Calculated properties

* 3C-SiC, barium-on-silicon substitution (BaSi): DFT-r2SCAN nearest-neighbor Ba-C distance (charge state -1) 2.32 Å, displacement of Ba from the lattice site in charge state -1 0.24 Å